{"formula": "initially bare monoclinic HfO2(-111), then modified (O replaced by 2 Cl: 3.1 per nm²)", "case": "recoil ejection of Hf from the surface, kick along the outward normal to the Hf atom, which has 5 Hf-O and 1 Hf-Cl bonds to the surface and lies 2.63 Å below the highest atom, 1.31 nm² cell at 0 K, one trajectory after a recoil of 22.56 eV, the departing fragment being the kicked atoms with any ligands that hung on them, less any that have broken away", "xc": "r2SCAN molecular dynamics", "remark": "may be off, as the trajectory didn't conserve energy well", "greatest force pulling the departing fragment back [eV/Å]": 7.01, "rise of the departing fragment at the greatest force [Å]": 2.52}
{"formula": "fluorinated bixbyite In2O3(111), with 3.4 bridging F per nm²", "case": "recoil ejection of InF from the surface, kick along the outward normal to the group InF as a whole with ligands that it shared with its neighbours, which has 3 In-O, 2 In-F and 2 F-In bonds to the surface and whose In lies 1.50 Å below the highest atom, 1.78 nm² cell at 0 K, one trajectory after a recoil of 12.94 eV, the departing fragment being the kicked atoms with any ligands that hung on them, less any that have broken away", "xc": "r2SCAN molecular dynamics", "greatest force pulling the departing fragment back [eV/Å]": 5.37, "rise of the departing fragment at the greatest force [Å]": 0.75}